First-principles data

PET-OMat-S (machine-learned potential) predicts that rhombohedral Sc4Pd2AgIn (R-3m) (biaxially strained by -0.5% in the (11-20) plane) has an energy relative to the unstrained cell of 0.394 meV/atom and a mean in-plane stress, positive in tension of -0.633 GPa.
PET-MAD-S 1.6 (machine-learned potential) gives trigonal Cs3H2F (P-3m1) a bulk modulus of 13 GPa.
MACE-MPA-0+D3(BJ) (machine-learned potential) predicts that monoclinic ordered Hf0.5Zr0.5O2 (P21/c) has an energy relative to the I41/amd structure of -7.08 meV/atom.
DFT-PBEsol predicts that tetragonal Mo3Fe2 (P4/mmm) has a magnetic moment of 0.8 μB/atom.